Relaxed structures from a DFT study of the aqueous cleavage of the Si-F bond of Si(OH)3-F by water; 4 further explicit waters

They can include metastable forms and fragments. Learned potentials proposed many of the starting structures.

The reactants' complex (1 F, 13 H, 8 O and 1 Si atoms, singlet), relaxed in B3LYP-D4 in a continuum of water:
23
pbc="F F F"
O -2.073 -1.064 -1.159
Si -0.584 -0.941 -1.776
O -0.099 0.615 -1.802
O 0.521 -1.915 -1.098
F -0.745 -1.452 -3.297
O 1.976 -0.675 0.789
O -0.888 2.322 0.238
O -0.126 0.477 2.062
O -2.202 -1.223 1.493
O 2.454 1.082 -1.286
H -2.17 -1.108 -0.164
H 0.881 0.811 -1.718
H 1.1 -1.547 -0.377
H 1.282 -0.257 1.362
H 2.582 -1.143 1.383
H -1.849 2.455 0.239
H -0.707 1.768 -0.555
H -0.403 1.229 1.472
H -0.024 0.853 2.95
H -1.484 -0.619 1.807
H -3.02 -0.865 1.87
H 3.089 0.722 -1.924
H 2.489 0.474 -0.511

The products' complex (1 F, 13 H, 8 O and 1 Si atoms, singlet), relaxed in B3LYP-D4 in a continuum of water:
23
pbc="F F F"
O 1.126 0.813 -1.115
Si 0.44 1.776 0.03
O -1.186 1.647 -0.039
O 0.876 3.344 -0.165
F -2.044 -0.724 -0.745
O -0.605 -2.009 0.677
O -0.548 -0.267 -2.894
O 1.059 1.405 1.491
O -0.281 -0.567 2.884
O 1.773 -1.73 -0.298
H 0.546 0.498 -1.864
H -1.577 0.768 -0.29
H 0.726 3.757 -1.028
H 0.33 -1.97 0.266
H -1.27 -1.447 0.033
H 1.968 -2.271 -1.079
H -1.003 0.341 -3.496
H 0.615 0.703 2.02
H -1.213 -0.494 -2.198
H -1.094 -0.243 3.308
H 0.215 -1.015 3.589
H 1.684 -0.804 -0.632
H -0.537 -1.513 1.546

The products' complex (1 F, 13 H, 8 O and 1 Si atoms, singlet), relaxed in B3LYP-D4 in a continuum of water:
23
pbc="F F F"
O -1.56 -3.143 -0.251
Si -1.03 -1.601 -0.099
O -0.868 -1.24 1.486
O -2.169 -0.729 -0.861
F 0.428 2.414 -0.172
O -2.285 1.862 -0.13
O 2.524 -1.236 0.768
O 0.909 0.984 -2.002
O 0.417 -1.371 -0.857
O 0.966 0.732 1.928
H -0.982 -3.859 0.053
H -0.249 -0.508 1.731
H -2.238 0.238 -0.635
H -1.356 2.175 -0.123
H -2.741 2.441 -0.761
H 3.323 -0.899 0.335
H 2.156 -0.473 1.27
H 0.647 1.79 -1.018
H 0.302 1.154 -2.741
H 0.697 0.065 -1.671
H 1.245 -1.413 -0.297
H 1.062 1.18 2.782
H 0.801 1.436 1.265

An intermediate (1 F, 13 H, 8 O and 1 Si atoms, singlet), relaxed in B3LYP-D4 in a continuum of water:
23
pbc="F F F"
O -0.053 2.683 1.344
Si 0.939 1.35 1.231
O 0.288 -0.171 1.527
O 2.478 1.444 0.602
F 1.489 1.503 2.846
O -2.224 0.985 -0.91
O 1.401 -0.655 -1.998
O -1.767 -1.421 0.283
O 0.365 1.219 -0.523
O -0.454 -2.625 -1.795
H -0.068 3.086 2.223
H 0.411 -0.477 2.438
H -2.449 0.897 -1.849
H -2.277 0.071 -0.538
H -0.971 -2.3 -1.017
H 0.782 -1.43 -1.935
H 2.243 -0.967 -1.631
H -1.032 -1.007 0.805
H 3.171 1.505 1.275
H -0.628 1.185 -0.69
H 0.791 0.491 -1.087
H -2.332 -1.878 0.924
H -0.104 -3.488 -1.527

An intermediate (1 F, 13 H, 8 O and 1 Si atoms, singlet), relaxed in B3LYP-D4 in a continuum of water:
23
pbc="F F F"
O 0.059 -0.201 -2.308
Si -0.98 0.746 -1.367
O -1.284 2.328 -1.835
O -1.651 0.048 0.011
F -2.339 0.19 -2.308
O 1.738 -2.002 -1.143
O 0.359 1.306 -0.358
O 0.949 -0.878 3.022
O -1.369 0.448 2.67
O 1.959 -0.237 0.74
H -0.403 -0.655 -3.03
H -2.01 2.409 -2.47
H -2.476 -0.429 -0.159
H 1.147 -1.39 -1.654
H 2.533 -2.111 -1.688
H 0.873 2.02 -0.76
H 1.263 0.446 0.298
H 0.741 -1.821 3.113
H 0.068 -0.415 2.968
H -1.26 1.395 2.844
H -1.468 0.373 1.686
H 1.973 -1.019 0.092
H 1.578 -0.55 1.636
